Calculated properties

At the RPBE//rev-vdW-DF2 level, the NbCl$_{5}$* + Si* → NbCl$_{4}$* + SiCl* step on Si-terminated NbSi$_{2}$(10$\bar{1}$2) bearing a Si precoverage of 13.7 atoms per nm² (cell cross-section 1.53 nm^2) (remark: the layer has a lower arrangement that the search missed; the clean surface was searched harder than the layer) shows an energy of the transition state less that on the clean surface, both relative to the gas of 0.13 eV.
According to HSE06, gallium incorporated on the aluminum sublattice adjacent to an aluminum vacancy in 2H-AlN (charge -1, spin 1, about C1 symmetry, nucleus: Ga with 4 N at 1.91 to 1.95 Å, part of the defect, 3.78 Å from the atom with the most spin) (remark: the isotropic part lacks core polarization) has a principal ⁶⁹Ga hyperfine value (smallest in size) of -42.0 MHz, a principal ⁶⁹Ga hyperfine value (middle in size) of -46.4 MHz and a principal ⁶⁹Ga hyperfine value (largest in size) of -47.6 MHz.
At the harmonic transition-state theory on rev-vdW-DF2 level, the reaction HfHCpCl2* → HfHCl2* + (Cp)* on Hf/N-terminated HfN(100) (remark: this method missed its lab check on barriers; DFT didn't follow the whole path) shows a log10 of the forward rate constant in s⁻¹ (200 °C) of -1.4, a log10 of the forward rate constant in s⁻¹ (300 °C) of 1.2, a log10 of the forward rate constant in s⁻¹ (400 °C) of 3.0 and a log10 of the backward rate constant in s⁻¹ (300 °C, per site at unit coverages) of 6.2.
According to r2SCAN, substitutional Sb on the W site in amorphous W$_{64}$B$_{20}$N$_{16}$ (mean of the per-site values) (remark: not checked against measurements; a learned potential made the glass; some hops don't start from their lowest state; some hops differ from the host atom's; only 2 sites gave a value; sites were chosen for an easy hop of the host's atom) has a binding energy to a neighbouring W vacancy (positive if they attract) of 0.95 eV.
At the r2SCAN level, the (101)[010] symmetric tilt grain boundary in C11b MoSi2 (tension ⊥ GB, T = 0 K, fixed lateral cell, 30-site bicrystal, min. width 3.2 Å, GB–GB distance 15 Å, E$_{cut}$ 450 eV, ε vs. clean bicrystal length, tension > 0) shows a normal stress (at 16.5% strain) of 41.0 GPa.
According to r²SCAN+rVV10, monoclinic (P21/c) Hf0.5Zr0.5O2 with Sr on 3.12% of the cation sites and Ta on 6.25% of the cation sites (stress-free, one quasi-random Zr15Hf14Ta2SrO64 cell) (remark: not checked against measurements) has an energy relative to the polar Pca21 phase of -33.7 meV per formula unit.
According to HISS + one-dimensional multiphonon theory with HSE06 coupling, F on O's site next to a vacancy of Ga in beta-Ga2O3 in C2/m (on the Ga site with 4 O neighbours at a mean 1.84 Å and the O site with 3 Ga neighbours at a mean 1.91 Å, net spin 3 μB at charge +1 and 2 μB at charge 0, in a metastable form at charge 0) (remark: the spin is unsure; the host also self-traps holes; other routes probably dominate; such values missed their lab check badly, and real capture can be far faster) has a direct multiphonon capture cross-section at 300 K (hole capture at charge 0) of 4.3e-18 cm².
At the r2SCAN level, the (111) surface of InSb in F-43m (18.9 Å slab, with a stepped cut in a cell of 9.27 × 9.27 Å at 60°, on one of the slab's two faces, for the Sb atom 0.11 Å below the outermost atom) (remark: may depend on the slab's thickness) shows a Bader charge of -0.61 e and a shortest Sb-In distance of 2.879 Å.